Simulation summary

## gaseous InFBr, name: bromofluoroindium
binary-encounter-Bethe (BEB) theory on G0W0 levels//ωB97X-D3(BJ) results
remark: not checked against measurements
Maxwellian-averaged ionization rate coefficient at an electron temperature of 2 eV: 2.8e-16 m³/s
Maxwellian-averaged ionization rate coefficient at an electron temperature of 3 eV: 2.2e-15 m³/s
Maxwellian-averaged ionization rate coefficient at an electron temperature of 5 eV: 1.4e-14 m³/s
Maxwellian-averaged ionization rate coefficient at an electron temperature of 10 eV: 6.8e-14 m³/s

## amorphous ternary oxide containing gallium and zinc in a mole ratio of 2 to 1, O atom (bonded to 2 Ga and 1 Zn; 3.41 Å from the defect) at interstitial H (charge -1; as H on metal; nearest metals Zn at 1.7 Å, Zn at 1.7 Å, Ga at 2.5 Å, Ga at 3.1 Å and Ga at 3.3 Å)
DFT-r2SCAN results
remark: such values missed their lab check; a learned potential made the glass; usually not the lowest form at this charge; includes a lasting rearrangement of the glass
C_Q (e²qQ/h) of ¹⁷O: 5.46 MHz
asymmetry ηQ of the quadrupole coupling tensor: 0.17

## near-interface In_Al defect in a-Al2O3/In2O3(001) (bixbyite), within a-Al2O3, 1.4 Å beyond interface 1, first shell of 4 O
HISS results
remark: one site in one model; shallow levels aren't counted
stable net charge for EF anywhere between Ev and Ec of bixbyite In2O3: 0.00 e

## reaction [Ce(C6H6O7)(H2O)5]²⁺ ⇌ [Ce(C6H5O7)(H2O)5]⁺ + H⁺ in aqueous solution, ligand, in any protonation state: citrate
ωB97M-V/SMD//B3LYP-D4 with 12 explicit outer waters results
remark: this method missed its lab check; the method's mean absolute error on like measurements is 1.6 log units
−log₁₀ Ka (T = 25 °C): -1.2
standard free energy of reaction (ΔG°_r, 25 °C): -7.0 kJ/mol

## reconstructed OH-terminated amorphous Al2O3, recoil ejection of Al from the surface, 1.11 nm² slab at 0 K, Al launched at 20.33 eV along the outward normal from 3.04 Å below the top atom, 4 bonds to substrate O, single run
r2SCAN molecular dynamics results
remark: a learned potential made the glass
largest force drawing Al back toward the surface: 7.20 eV/Å
height gained by the aluminum atom at the force maximum: 1.87 Å
ejection angle from the surface normal as the Al clears the surface: 2 °
lateral kinetic energy of the Al atom as it clears the surface: 0.00 eV
E_kin of the slab at the instant the ejected Al clears the surface: 1.44 eV
maximum atomic displacement in the slab as the Al atom clears the surface: 1.73 Å

## bixbyite In2O3 (Ia-3), Te on O's site, net spin 0 μB at charge +4 and 1 μB at charge +3
DFT-HSE06 results
remark: it has rearranged away from the named sites; one charge is never the lowest (negative U)
(4+/3+) level relative to the valence band maximum: 2.00 eV
(4+/3+) level's depth below the conduction band minimum: 0.60 eV

## clean AlN(10-10) surface, ordered monolayer of the thiol C12H10S (R-SH → RS* + H*, R = biphenyl-4-yl, H* on a surface anion)
optB88-vdW on rev-vdW-DF2 geometries results
remark: not checked against measurements; a small difference, which magnifies errors
grafting energy per additional molecule between grafting densities of 2.59 and 3.24 nm⁻² (negative = favourable): -4.3 eV
grafting energy per additional molecule between grafting densities of 3.24 and 4.32 nm⁻² (negative = favourable): -3.5 eV

## atomic N adlayer on the Si-terminated ZrSi2(021) surface, axes c < a < b, 9.8 N atoms/nm²
rev-vdW-DF2 results
remark: this method missed its lab check on pure metals; the layer reconstructs the surface, and other reconstructions may be lower
average adsorption energy per N atom relative to NH3(g) − 3/2 H2(g), negative if exothermic: -0.13 eV